First-principles data

monoclinic ordered In0.5Al0.25Ga0.25N (space group Pm, No. 6)
functional: rSCAN
remark: doubtful: it includes the strain energy of another functional's geometry
mixing energy relative to InGaN2 and InAlN2 in the Pmn21 structure: 1.187 meV per atom